BaYSbS4 [Pnma, #62]
functional: HSEsol
net magnetic moment μ: 0.0 Bohr magnetons per atom

Cs2GeTe3 [C2/m, #12], (20-1)-oriented surface
functional: r2SCAN+rVV10
E_surf: 0.2 J m-2

CoF2 [Pa-3]
functional: r2SCAN
rigidity modulus: 50 GPa
elastic modulus: 133 GPa
expt.: CoF2 (rutile, P42/mnm): shear modulus = 39.22 GPa (298 K, Hill average from single-crystal elastic constants, resonance)

CuBeSi3As5 [P1]
functional: r2SCAN
average volume per atom: 20 Å³/atom

MgTa2O6 [P4_2/mnm, #136], temperature: 300
functional: Boltzmann equation in PET-OMAD, on a structure that the potential relaxed and DFT didn't
Tr(κL)/3 at 300 K (BTE, ML interatomic potential): 7.55 W/(m K)
isotopically pure mean κL at 300 K (MLIP, BTE): 7.57 W/(m K)
phonon ⟨Γ/ω⟩ at 300 K (MLIP, BTE): 2.54 %
relative coherence contribution to the lattice thermal conductivity at 300 K (BTE, machine-learned potential): 6.31 %
relative weight of the four-phonon channel in the scattering of phonons that carry heat, from MLIP-based Boltzmann transport at 300 K: 9.1 %
cutoff MFP giving half of the total lattice thermal conductivity at 300 K by the BTE with a machine-learned force field: 28.6 nm

LiNi2P2 [I4/mmm, #139], (105)-oriented surface, without spin polarization
functional: r2SCAN
E_surf: 1.0 J m-2

HfSbTe [P4/nmm, #129]
functional: r2SCAN
theoretical energy band gap: 0.0 eV

Li2LuScCO2 [P2_1/m, #11]
functional: r2SCAN
remark: without LO-TO splitting
maximum zone-center phonon frequency (no LO-TO splitting): 690 cm-1

MgZr(BO3)2 [R-3, #148], temperature: 300
functional: Boltzmann equation in r2SCAN
direction-averaged lattice contribution to the thermal conductivity at 300 K from Boltzmann transport theory at the r2SCAN level: 9.06 W/(m K)
300 K lattice thermal conductivity (LTC) in the lowest-κ direction from r2SCAN Boltzmann transport calculations: 7.73 W/(m K)
max-to-min anisotropy ratio of the phonon thermal conductivity at 300 K from r²SCAN BTE calculations: 1.26
mean relative spectral width of the phonon modes at 300 K from Boltzmann transport theory at the r²SCAN level: 1.26 %
proportion of κL due to wave-like phonon tunnelling at 300 K (Boltzmann equation, r2SCAN): 3.20 %

RbBa3O2 [P21/m], (100) surface
functional: r2SCAN
E_surf: 0.1 J m-2

WB [P-6m2, #187], (21-31)-oriented surface
functional: r2SCAN
E_surf: 1.4 J m-2

Ta2MoO6 [P4_2/mnm, #136]
functional: r2SCAN
formation energy: -2.7 eV/atom

Mg2BN2Br [P-6m2], temperature: 300
functional: HSE06
BTE-calculated κ_latt in the direction of easiest heat flow at 300 K (DFT-HSE06): 10.12 W/(m K)
average lattice thermal conductivity without isotope scattering at 300 K from the Boltzmann transport equation using HSE06: 8.74 W/(m K)
4ph share of the total scattering rate of heat-carrying phonons at 300 K (HSE06 phonon BTE): 17.5 %
phonon mean free path at 50% cumulative lattice thermal conductivity at 300 K (BTE, HSE06): 9.8 nm
lattice thermal conductivity along the a axis at 300 K from the Boltzmann transport equation with HSE06: 10.12 W/(m K)
κL along b at 300 K (BTE, HSE06): 10.12 W/(m K)

ScTaB4 [Immm, #71], (102)-oriented surface
functional: r2SCAN
E_surf: 3.1 J m-2

Zn2GeSiN4 [I-4], temperature: 600, bands: hse06, doping: 21
functional: Boltzmann transport at a constant relaxation time (r2SCAN's bands fitted to HSE06's, with spin-orbit coupling)
peak thermoelectric power factor (PF) for electrons at 600 K with a constant relaxation time of 10 fs: 6.0 μW/(cm K²)
doping-optimised n-type power factor along the most favourable axis at 600 K for a 10 fs scattering time: 6.1 μW/(cm K²)
n-type PF_best/PF_worst at 600 K and the optimal doping for the best axis: 1.0
thermopower at 600 K for hole doping of 10²¹ cm⁻³ within the constant scattering time approximation: 236 μV K⁻¹
m*_cond (p = 10²¹ cm⁻³, T = 600 K): 1.96 mₑ
p-type Fermi surface complexity factor Nv*K* (10²¹ cm⁻³, 600 K): 6.1

YMnCu4 [F-43m, #216]
functional: phonons alone in PBEsol, with the spins held in order, at 300 K
ρph(300 K): 24.62 μΩ-cm
electronic mean free path ℓ (300 K, phonon scattering only): 7.8 nm

Na3VOS3 [Cmc2_1, #36]
functional: HSE06
theoretical energy band gap: 2.9 eV

SrCaSbBr [R3m, #160]
functional: r2SCAN with the gap of HSE06, with independent particles
film extinction coefficient at 193 nm: 1.47
193 nm refractive index (RI) of the film: 1.70

Co3Mn3Ge2Te4 [P-6m2]
functional: PBEsol
rigidity modulus: 27 GPa
elastic modulus: 70 GPa

K2CdZnP2 [Pmma]
functional: HSE06
theoretical energy band gap: 1.3 eV

AgGaTe2 [I-42d, #122], temperature: 300
functional: Boltzmann equation in PET-MAD, on a structure that the potential relaxed and DFT didn't
relative coherence contribution to the lattice thermal conductivity at 300 K (BTE, machine-learned potential): 3.38 %
relative weight of the four-phonon channel in the scattering of phonons that carry heat, from MLIP-based Boltzmann transport at 300 K: 20.3 %
cutoff MFP giving half of the total lattice thermal conductivity at 300 K by the BTE with a machine-learned force field: 99.7 nm
a-axis lattice thermal conductivity at 300 K (BTE, machine-learned potential): 2.45 W/(m K)
BTE-calculated LTC along the b axis at 300 K using a machine-learning force field (MLFF): 2.45 W/(m K)
lattice thermal conductivity along [001] at 300 K obtained by solving the BTE with MLIP force constants: 2.34 W/(m K)
expt.: thermal conductivity = 1 W/(m K) (chalcopyrite, 300 K)

KNiO2 [P-1, #2], temperature: 300
functional: Boltzmann equation in PET-OMat, on a structure that the potential relaxed and DFT didn't
remark: without scattering by spins
Tr(κL)/3 at 300 K (BTE, ML interatomic potential): 3.40 W/(m K)
isotopically pure mean κL at 300 K (MLIP, BTE): 3.47 W/(m K)

DySc2Ru2Ir [P4/mmm, #123]
functional: r2SCAN
room-temperature resistivity: 6 μΩ-cm

PbV4O9 [P4/n, #85], temperature: 300
functional: r2SCAN+U
four-phonon contribution to the total scattering rate of heat-carrying phonons at 300 K (BTE, r2SCAN+U): 8.7 %
Λ50 (r2SCAN+U phonon BTE, 300 K): 30.1 nm